Calculated properties

At the r2SCAN+D3(BJ) level, C16H22S8 [P-1] shows a bulk modulus K of 10 GPa. According to optB88-vdW, V3Te2Se4 [Cm] has an average DOS within approximately ±0.2 eV of the Fermi level of 0.565 states/eV per atom. According to HSE, Mg3Sn2S2Te3 [R3m] has a calculated smallest valence-to-conduction band gap at the same k-point of 1.037 eV. At the SevenNet-0 (machine-learned potential) level, Ba2CoB2O6 [R-3m] (+3.6% biaxial strain parallel to (0001), zero out-of-plane strain) shows an E_strain of 29.41 meV atom⁻¹ and a direction-averaged in-plane stress σ_ip (positive for tension) of 9.200 GPa. At the GGA-PBEsol level, CoNiV2Sb4 [P-3m1] (+1.5% biaxial strain in the (0001) plane) shows a mean atomic volume of 18.0 Å³/atom. At the HSE level, Gd3ZrO [P-4m2] shows a calculated bandgap of 0.00 eV. According to SevenNet-l3i5 (machine-learned potential), Sr3Ga2Cu2O5Se2 [I4/mmm] has a bulk modulus K of 83 GPa. At the rev-vdW-DF2 level, H5AsCl2 [Imm2] (remark: without LO-TO splitting) shows an ω_max(Γ) of 2098 cm-1. At the GGA-PBEsol level, TiVFeCo [F-43m] shows a mean atomic volume of 12.1 Å³/atom. At the HLE16 level, Cs2SCl4Br2 [I4/mmm] shows a calculated smallest valence-to-conduction band gap at the same k-point of 2.452 eV. According to r²SCAN, Pd4CuIn5 [P3m1] (-1% biaxial strain in the (0001) plane) has a mean atomic volume of 18.5 Å³/atom. According to r²SCAN, WIrO4 [Cmmm] (biaxially strained by +0.5% in the (100) plane) has a longest W bond length in the first coordination shell of 2.020 Å and a perpendicular strain ε_⊥ along the (100) normal of -0.255 %.